Simulation summary

Crystal, Symmetry, Case, Method, Remark, "Uniaxial stress (+ tensile, − compressive) [GPa]"
intermetallic TiRuIrAl, "P4mm, #99", "+3% strain along the [001] axis, no transverse cell relaxation", PBEsol, -, 11.81
indium gallium antimonide (In₅GaSb₆), "Pm, #6", under uniaxial strain of +2.4% in the [010] direction, PBEsol, -, 1.300
CsB₂C₆, "Amm2, #38", under uniaxial strain of +0.8% in the [010] direction, PBE, -, 2.113
sulvanite-type TaCu₃Se₄, -, under uniaxial strain of -1.5% in the [111] direction, PBE, doubtful, -0.737
intermetallic BaIn₂, "P4/nmm, #129", under uniaxial strain of -4.5% in the [110] direction, PBE+D3, -, -2.339
barium strontium titanium oxide (Ba₂SrTi₃O₉), "P4/mmm, #123", "-4.5% strain along the [100] axis, no transverse cell relaxation", r2SCAN, -, -18.50
HfZrNi6, P-6m2, +3% uniaxial strain along [11-20], PBE, doubtful, 5.574
GeSi₂N₄, "P2₁/m, #11", under uniaxial strain of +1.6% in the [010] direction, PBEsol, -, 6.879
strontium hafnium titanium oxide (Sr₂HfTiO₆), "Amm2, #38", "+2.4% strain along the [100] axis, no transverse cell relaxation", r2SCAN, -, 7.351
intermetallic RbAu₄In₂, "I4/mcm, #140", under uniaxial strain of +1.6% in the [001] direction, PBE, -, 1.507
intermetallic TaNiAl₂, "I4̄m2, #119", "+3% strain along the [110] axis, no transverse cell relaxation", LDA, doubtful, 8.856
alpha-Si₃N₄, -, under uniaxial strain of -2.4% in the [0001] direction, PBE, -, -9.509
mercury barium copper oxide (HgBa₂CuO₄), "P4/mmm, #123", under uniaxial strain of +1% in the [100] direction, PBEsol, doubtful, 1.010
Cu₂HgAgLa₄Sb₈, "I4̄2m, #121", under uniaxial strain of -1% in the [001] direction, PBE, -, -0.613
LaYAl2O6, R32, +2.4% uniaxial strain along [11-20], r2SCAN+D3(BJ), -, 7.696
sodium copper selenide (NaCuSe), "P4/nmm, #129", under uniaxial strain of +1.2% in the [110] direction, PBEsol, doubtful, 0.369
intermetallic Ca₂Cu, "Pnma, #62", under uniaxial strain of +1.2% in the [100] direction, PBEsol, doubtful, 0.298
ScInN2, Cm, "-2.25% uniaxial strain along [010], other dimensions held", PBE, -, -8.591
copper gallium bromide (CuGaBr₄), "C2/m, #12", under uniaxial strain of -0.5% in the [010] direction, PBE+D3(BJ), doubtful, -0.325
hexagonal GaN, -, under uniaxial strain of +1% in the [11̄00] direction, WC, doubtful, 2.533
intermetallic AuCuSnBi, "P2/m, #10", under uniaxial strain of +0.8% in the [010] direction, PBE, doubtful, 0.383
Ge2SiN4, Pm, "+2% uniaxial strain along [010], other dimensions held", LDA, -, 8.808
rutile SnO₂, "P4₂/mnm, #136", "-3% strain along the [001] axis, no transverse cell relaxation", PBEsol, -, -13.28
niobium vanadium oxide (NbVO₅), "Pmn2₁, #31", under uniaxial strain of -2% in the [010] direction, r2SCAN, -, -3.152
GeSi₅N₈, "Pm, #6", under uniaxial strain of -3% in the [010] direction, PBE, -, -14.95
sarcopside-type Ni₃P₂O₈, -, under uniaxial strain of +2% in the [010] direction, PBEsol, -, 3.607
In₂GeSiO₇, "Cm, #8", under uniaxial strain of -3% in the [100] direction, PBEsol, -, -3.223
tetragonal TiPbO₃, -, under uniaxial strain of +2.4% in the [110] direction, PBEsol, doubtful, 4.468
indium scandium gallium oxide (In₂ScGaO₆), "R3, #146", "-2.4% strain along the [112̄0] axis, no transverse cell relaxation", PBE, -, -7.208
chalcopyrite InCuSe₂, -, under uniaxial strain of +2% in the [001] direction, PBE, doubtful, 0.684
barium lanthanum gallium oxide (BaLaGaO₄), "I4mm, #107", "+3% strain along the [001] axis, no transverse cell relaxation", PBE, doubtful, 0.438
Ge₄TeSe₃, "R3m, #160", "+3.6% strain along the [0001] axis, no transverse cell relaxation", PBEsol, -, 1.685